DFT results

We ran PBEsol on HSE06 geometries on the Na_{i}–Zr_{Si} pair in alpha-quartz SiO2 in P3221 (charge 0, spin 1/2, about C1 symmetry, nucleus: O with 1 Si at 1.59 Å, 1 Zr at 2.06 Å and 1 Na at 2.25 Å, 2.06 Å from the atom with the most spin) (remark: this charge is never the stable one) and found that its isotropic ¹⁷O HFCC is -8.43 MHz, its anisotropic part b of the ¹⁷O hyperfine interaction (A∥ = a_iso + 2b) is -3.07 MHz, its nuclear quadrupole coupling constant of ¹⁷O is -2.65 MHz and its ∫(ρ↑ − ρ↓) dV over the atom's Voronoi cell is 0.052 electrons.
We ran DFT (r2SCAN) on W-for-Mo substitution at the (114)[1-10] symmetric tilt grain boundary in MoSi2 with the C11b structure (solute on the Mo site 2.1 Å away from the interface plane, boundary area of 0.81 nm² per solute atom) (remark: not checked against measurements) and found that its energy of the segregated solute minus that of the solute on a substitutional site in bulk MoSi2 is 0.07 eV.
We ran DFT (r2SCAN) on decohesion between adjacent (111) planes in Al1 Fe1 in Pm-3m (stepped cleavage surface, 4.02 Å × 6.96 Å surface cell) (remark: not checked against measurements; a lower, probably false magnetic state was set aside) and found that its relaxed cleavage energy (sum over both faces, most stable structure found in r2SCAN) is 5.59 J m⁻².
We ran HSE06 ΔSCF on r²SCAN geometries on an O atom (neighbours Ga at 1.87 Å (which has 4 O), Zn at 1.97 Å (4 O), Ga at 2.05 Å (4 O), Zn at 2.12 Å (4 O); 2.38 Å from the defect) at an O vacancy with one H 2.3 Å away (charge -1; as H on metal; the missing O was bonded to 2 In and 2 Zn; the metals nearest to the vacant site are Zn at 1.6 Å, In at 1.8 Å, Zn at 1.9 Å, In at 2.3 Å and Ga at 3.4 Å) in melt-quenched amorphous InGaZnO4 (quench rate 270 K/ps) (remark: not checked against measurements; a learned potential made the glass; it may ionize in a larger cell; metals trap two of the electrons, and in HSE06 such forms are almost never as stable as charge +1; without the cell's charged background, about 0.2 eV higher per unit of positive charge) and found that its oxygen 1s core-level binding energy minus its mean value in the film without defects is 0.22 eV.